formula  system  functional  Bader charge of the reacting Ru atom at the transition state [e]  Bader charge of the reacting C atom at the transition state [e]  Bader charge of the reacting H atom at the transition state [e]
clean (0001) facet of Ru  reaction Hf(NMe2)4 → C8H23HfN4* + H* (by C-H scission; Hf(NMe2)4 = tetrakis(dimethylamido)hafnium) at a full inhibitor layer of N,N-dimethylaniline (bound by PhNMe2 → C8H10N* + ½ H2; 1.9 per nm²), less one molecule per cell,, slab cell with a surface area of 1.57 nm²  r²SCAN+rVV10  0.07  0.23  -0.04